Computed values

With r2SCAN meta-GGA, we obtain for Se-substituted GaP (F-43m, 3.12% Se occupancy on the P site, 7.7×10²⁰ cm⁻³) (periodic array of neutral dopants, at the undoped r2SCAN lattice) (remark: not checked against measurements) a change from spin-orbit coupling in the Fermi level's depth in the band (undoped host with as many electrons in rigid bands) of 0.000 eV. Calculations on GaP (F-43m) with Se on 1.56% of the P sites (3.9×10²⁰ cm⁻³) (periodic array of neutral dopants, at the undoped r2SCAN lattice) with r2SCAN meta-GGA (remark: not checked against measurements) yield a change from spin-orbit coupling in the Fermi level's depth in the band (undoped host with as many electrons in rigid bands) of 0.000 eV. Calculations on MgZnO2 in space group Pmc2₁ doped to 2.6×10²¹ cm⁻³ with F on the O sublattice (6.25% of sites) (ordered alloy, periodic array of neutral dopants, site beside 2 Mg and 2 Zn, at the undoped r2SCAN lattice, site symmetry m) with r2SCAN meta-GGA (remark: not checked against measurements; another form is close in energy, and other methods may prefer it) yield a change from spin-orbit coupling in the Fermi level's depth in the band (undoped host with as many electrons in rigid bands) of -0.001 eV. With r2SCAN meta-GGA, we obtain for BAs (F-43m) with Te on 6.25% of the As sites (2.3×10²¹ cm⁻³) (periodic array of neutral dopants, at the undoped r2SCAN lattice) (remark: not checked against measurements) a change from spin-orbit coupling in the Fermi level's depth in the band (undoped host with as many electrons in rigid bands) of 0.000 eV.